compound, space group, theory, remark, result
Al₅PAs₃Sb, R3m, PET-OMat-S+D3(BJ) (machine-learned potential), -, elastic stiffness c44 32.67 GPa; ν_H 0.275; Vickers hardness H_V from an empirical formula 5.571 GPa; polycrystalline longitudinal sound velocity 5.713 km s⁻¹; shear sound speed (polycrystalline) 3.185 km s⁻¹; Debye temperature from elastic wave velocities 369.1 K
W₂TiMoS₈, P3m1, rVV10, -, elastic stiffness c44 10.83 GPa; ν_H 0.260
Ni₃In₂Sb, P6/mmm, MACE-MPA-0 (machine-learned potential), -, elastic stiffness c44 38.16 GPa; ν_H 0.312; polycrystalline longitudinal sound velocity 4.391 km s⁻¹; shear sound speed (polycrystalline) 2.294 km s⁻¹; Debye temperature from elastic wave velocities 294.1 K
Cd₅OTe₄, I4̄m2, SevenNet-l3i5 (machine-learned potential), -, elastic stiffness c44 16.57 GPa; ν_H 0.362; polycrystalline longitudinal sound velocity 3.149 km s⁻¹; shear sound speed (polycrystalline) 1.464 km s⁻¹; Debye temperature from elastic wave velocities 155.6 K
CdGaF₆, R3̄, PET-MAD-S 1.6 (machine-learned potential), -, elastic stiffness c44 29.80 GPa; ν_H 0.164; polycrystalline longitudinal sound velocity 3.221 km s⁻¹; shear sound speed (polycrystalline) 2.042 km s⁻¹; Debye temperature from elastic wave velocities 283.5 K
SrZrCo₂, P4/mmm, MACE-MPA-0 (machine-learned potential), -, elastic stiffness c44 21.66 GPa; ν_H 0.278; polycrystalline longitudinal sound velocity 4.063 km s⁻¹; shear sound speed (polycrystalline) 2.255 km s⁻¹; Debye temperature from elastic wave velocities 273.7 K
Na₃F₂Cl, P3̄m1, PET-MAD-S 1.6 (machine-learned potential), -, elastic stiffness c44 30.31 GPa; ν_H 0.247; polycrystalline longitudinal sound velocity 5.327 km s⁻¹; shear sound speed (polycrystalline) 3.087 km s⁻¹; Debye temperature from elastic wave velocities 412.4 K
Al₅As₄Sb, I4̄m2, PET-OMat-S+D3(BJ) (machine-learned potential), -, elastic stiffness c44 47.59 GPa; ν_H 0.274; Vickers hardness H_V from an empirical formula 5.515 GPa; polycrystalline longitudinal sound velocity 5.515 km s⁻¹; shear sound speed (polycrystalline) 3.078 km s⁻¹; Debye temperature from elastic wave velocities 353.9 K
Al₄NP₂Sb, P3m1, PET-OMat-S (machine-learned potential), -, elastic stiffness c44 30.79 GPa; ν_H 0.358; Vickers hardness H_V from an empirical formula 3.688 GPa; polycrystalline longitudinal sound velocity 5.894 km s⁻¹; shear sound speed (polycrystalline) 2.769 km s⁻¹; Debye temperature from elastic wave velocities 342.4 K
Al₃N₂P, P31m, PET-OMat-S (machine-learned potential), -, elastic stiffness c44 71.40 GPa; ν_H 0.255; Vickers hardness H_V from an empirical formula 11.89 GPa; polycrystalline longitudinal sound velocity 9.141 km s⁻¹; shear sound speed (polycrystalline) 5.239 km s⁻¹; Debye temperature from elastic wave velocities 727.8 K
Mg₃BeN₂O, P4/mmm, MACE-MPA-0+D3(BJ) (machine-learned potential), -, elastic stiffness c44 66.15 GPa; ν_H 0.248; polycrystalline longitudinal sound velocity 9.865 km s⁻¹; shear sound speed (polycrystalline) 5.714 km s⁻¹; Debye temperature from elastic wave velocities 875.2 K
SrMgSb, I4/mmm, PET-OMat-S (machine-learned potential), -, elastic stiffness c44 22.10 GPa; ν_H 0.227; polycrystalline longitudinal sound velocity 4.089 km s⁻¹; shear sound speed (polycrystalline) 2.430 km s⁻¹; Debye temperature from elastic wave velocities 257.9 K
CdIn₂SiO₆, R3, MACE-MPA-0 (machine-learned potential), -, elastic stiffness c44 48.80 GPa; ν_H 0.322; polycrystalline longitudinal sound velocity 5.963 km s⁻¹; shear sound speed (polycrystalline) 3.053 km s⁻¹; Debye temperature from elastic wave velocities 446.7 K
Mg₂HgZnSe₄, I4̄2m, PET-MAD-S 1.6+D3(BJ) (machine-learned potential), -, elastic stiffness c44 26.69 GPa; ν_H 0.337; polycrystalline longitudinal sound velocity 3.893 km s⁻¹; shear sound speed (polycrystalline) 1.930 km s⁻¹; Debye temperature from elastic wave velocities 218.6 K
Pd₅Ni, P4/mmm, SevenNet-0 (machine-learned potential), -, elastic stiffness c44 84.19 GPa; ν_H 0.363; polycrystalline longitudinal sound velocity 4.601 km s⁻¹; shear sound speed (polycrystalline) 2.131 km s⁻¹; Debye temperature from elastic wave velocities 291.4 K
MgRhAgGa, F4̄3m, hybrid DFT (HSE06), -, elastic stiffness c44 61.84 GPa; ν_H 0.393
BeZn₂CdS₄, P4̄2m, PET-OMAD-S+D3(BJ) (machine-learned potential), -, elastic stiffness c44 43.94 GPa; ν_H 0.325; polycrystalline longitudinal sound velocity 5.379 km s⁻¹; shear sound speed (polycrystalline) 2.740 km s⁻¹; Debye temperature from elastic wave velocities 345.4 K
Al₄GaPAs₄, R3m, PET-MAD-S 1.6 (machine-learned potential), -, elastic stiffness c44 36.18 GPa; ν_H 0.253; Vickers hardness H_V from an empirical formula 6.238 GPa; polycrystalline longitudinal sound velocity 5.757 km s⁻¹; shear sound speed (polycrystalline) 3.311 km s⁻¹; Debye temperature from elastic wave velocities 388.4 K
MgHfRuRh, F4̄3m, hybrid DFT (HSE06), -, elastic stiffness c44 78.42 GPa; ν_H 0.289; polycrystalline longitudinal sound velocity 5.156 km s⁻¹; shear sound speed (polycrystalline) 2.808 km s⁻¹; Debye temperature from elastic wave velocities 371.9 K
MgHgS₂, I4̄2d, PET-OMat-S (machine-learned potential), -, elastic stiffness c44 25.98 GPa; ν_H 0.347; polycrystalline longitudinal sound velocity 3.981 km s⁻¹; shear sound speed (polycrystalline) 1.927 km s⁻¹; Debye temperature from elastic wave velocities 220.8 K
Hg6S3Se2Te, P31m, Stillinger-Weber (force field), -, elastic stiffness c44 18.15 GPa; ν_H 0.343; polycrystalline longitudinal sound velocity 3.245 km s⁻¹; shear sound speed (polycrystalline) 1.587 km s⁻¹; Debye temperature from elastic wave velocities 176.1 K
NbPt, P4/nmm, PET-OMAD-S (machine-learned potential), -, elastic stiffness c44 84.12 GPa; ν_H 0.363; polycrystalline longitudinal sound velocity 4.510 km s⁻¹; shear sound speed (polycrystalline) 2.089 km s⁻¹; Debye temperature from elastic wave velocities 277.0 K
LaRu₂B₂, I4/mmm, PET-OMAD-S (machine-learned potential), doubtful: the cell is unstable against strain in DFT, elastic stiffness c44 22.56 GPa; ν_H 0.316
Hf₂CSb, R3̄m, PET-OMat-S (machine-learned potential), -, elastic stiffness c44 43.62 GPa; ν_H 0.352; polycrystalline longitudinal sound velocity 4.075 km s⁻¹; shear sound speed (polycrystalline) 1.948 km s⁻¹; Debye temperature from elastic wave velocities 250.3 K